| Formula | System | Theory | Remark | Electronic dielectric constant in the basal plane | High-frequency relative permittivity ε<sub>∞</sub> along c |
|---|---|---|---|---|---|
| wurtzite Ga0.75Sc0.25N with Al on 8.33% of the cation sites | stress-free, one quasi-random Ga32Sc12Al4N48 cell | DFT (LDA) | the same calculation in r2SCAN+rVV10 missed its lab check | 5.93 | 6.12 |